According to vdW-DF-C09, Mn3Co intermetallic (space group P4/mmm, #123) (remark: doubtful) has a calculated E_gap of 0.00 eV.
At the HSEsol level, the (110) surface of BaAs3 (barium arsenide) (space group P2_1/c, #14) (film 9.9 angstroms in thickness) shows a calculated E_gap of 0.00 eV.
At the DFT-HSE06 level, the (110) surface of Ir3PtAl4 intermetallic (space group P4/mmm, #123) (film 10.3 angstroms in thickness) shows a calculated E_gap of 0.00 eV.
At the DFT-HSE06 level, the (11-20) surface of ScAlN2 (scandium aluminum nitride) (space group P3m1, #156) (film 6.6 angstroms in thickness) shows a calculated E_gap of 3.38 eV.
According to DFT-HSE06, Zr3Ta3SiGe2 (space group P-6) has a calculated E_gap of 0.00 eV.
At the DFT-HSE06 level, Ag3Au3Cu intermetallic (space group Imm2, #44) shows a calculated E_gap of 0.00 eV.
According to HISS, the (010) surface of Sn3GeSi2 (space group Cm, #8) (6.4-Å-thick slab passivated with hydrogen) has a calculated E_gap of 2.16 eV.
According to DFT-HSE06, the (100) surface of Ba3Sr2Ca intermetallic (space group Cmmm, #65) (film 9.9 angstroms in thickness) has a calculated E_gap of 0.00 eV.
At the LDA (VWN) level, the (001) surface of manganese disilicide (space group I4/mmm, #139) (film 7.3 angstroms in thickness) shows a calculated E_gap of 0.00 eV.
According to DFT-HSE06, the (010) surface of vanadium dioxide (space group Cmcm, #63) (film 10.4 angstroms in thickness) has a calculated E_gap of 0.73 eV. In experiments on bulk VO2 (P21/c), the band gap is 0.6 eV.
At the HISS level, LaTl5S4 (lanthanum thallium sulfide) (space group C2/m, #12) shows a calculated E_gap of 1.38 eV.
At the HISS level, the (11-20) surface of MgZn2N2 (magnesium zinc nitride) (space group P-3m1, #164) (film 5.0 angstroms in thickness) shows a calculated E_gap of 1.32 eV.
According to DFT-r2SCAN, a (10-10) film of Zr3CoNi2Al3 (about 12 Å thick (on the ordered crystal's own axes), with Pd for the outermost Ni) has a calculated E_gap of 0.00 eV.
According to rev-vdW-DF2, the (11-20) surface of Sc2BiS (space group R-3m) (5.7 Å film) has a calculated E_gap of 0.00 eV.
At the PBEsol+DMFT level, the (010) surface of CuFe2S3 (copper iron sulfide) (space group Pnma, #62) (film 4.8 angstroms in thickness) shows a calculated E_gap of 0.00 eV.
At the DFT-HSE06 level, the (10-10) surface of ScPd2Ga intermetallic (space group P6_3/mmc, #194) (film 7.4 angstroms in thickness) shows a calculated E_gap of 0.00 eV.